Simulation summary

monoclinic ZrO₂ in P2₁/c, complex formed by a Nb dopant on a Zr site and a Mg dopant on a Zr site (Nb_Zr–Mg_Zr), charge -2, spin 1/2, about C1 symmetry, nucleus: O with 1 Nb at 2.00 Å, 1 Zr at 2.00 Å and 1 Mg at 2.04 Å, 2.0 Å from the atom with the most spin / r2SCAN on HSE06 geometries / oxygen-17 quadrupole coupling constant (QCC) 1.50 MHz / net spin within the atom's Voronoi cell 0.010 electrons
o-HfO₂ in Pca2₁, complex formed by the O vacancy and a Sc dopant on a Hf site (V_O–Sc_Hf), charge +2, spin 1/2, on the O site with 3 Hf at a mean 2.10 Å, about C1 symmetry, nucleus: O with 3 Hf at 2.03 to 2.26 Å, 2.54 Å from the atom with the most spin / PBEsol on HSE06 geometries (remark: the electron may be partly the host's own; the sign means little, as η is near 1) / oxygen-17 quadrupole coupling constant (QCC) 1.96 MHz
zircon-type HfSiO₄, complex formed by a P dopant on a Si site and a N dopant on an O site (P_Si–N_O), charge -1, spin 1/2, about C1 symmetry, nucleus: O with 1 P at 1.55 Å and 2 Hf at 2.24 Å, 2.24 Å from the atom with the most spin / r2SCAN on HSE06 geometries (remark: this charge is never the stable one) / oxygen-17 quadrupole coupling constant (QCC) -5.08 MHz / net spin within the atom's Voronoi cell 0.035 electrons
alpha-Al₂O₃ in R3̄c, complex formed by a Zn dopant on an Al site and an Y dopant on an Al site (Zn_Al–Y_Al), charge +2, spin 3/2, about C1 symmetry, nucleus: O with 3 Al at 1.90 to 1.96 Å, 2.81 Å from the atom with the most spin / r2SCAN on HSE06 geometries (remark: the ground state is unsure) / oxygen-17 quadrupole coupling constant (QCC) -9.41 MHz / net spin within the atom's Voronoi cell 0.612 electrons
cubic Y₂O₃, complex formed by a Zr dopant on an Y site and a Ge dopant on an Y site (Zr_Y–Ge_Y), charge +1, spin 1/2, on the Y site with 6 O at a mean 2.28 Å and the Y site with 6 O at a mean 2.28 Å, about C1 symmetry, nucleus: O with 1 Ge at 1.90 Å and 3 Y at 2.37 to 2.52 Å, 1.9 Å from the atom with the most spin / r2SCAN on HSE06 geometries (remark: this charge is never the stable one) / oxygen-17 quadrupole coupling constant (QCC) -4.59 MHz / net spin within the atom's Voronoi cell 0.123 electrons